Simulation summary

We ran DFT (r2SCAN) on hexagonal ScCuSi in P6<sub>3</sub>mc, no. 186 and found that its formation energy is -0.70 eV per atom.
We ran DFT (r2SCAN) on MgRhTe in F-43m and found that its formation energy is -0.60 eV per atom.
We ran r²SCAN+U on monoclinic Li<sub>2</sub>Ni<sub>2</sub>MnO<sub>5</sub> in C2/m, no. 12 and found that its formation energy is -1.78 eV per atom.
When KAgCl2 in Pmn21 is calculated with DFT-PBEsol, the formation energy is -1.20 eV per atom.
When Ba2Ag2Te3 in R-3m is calculated with r²SCAN+rVV10, the formation energy is -1.23 eV per atom.
When tetragonal YAgPb<sub>2</sub> in P4/mmm, no. 123 is calculated with DFT (r2SCAN), the formation energy is -0.35 eV per atom.
We ran rev-vdW-DF2 on (NF3)(CF4) in R3m and found that its formation energy is -1.29 eV per atom.
When tetragonal TiAl<sub>2</sub>Si in I4/mmm, no. 139 is calculated with DFT-PBEsol, the formation energy is -0.39 eV per atom.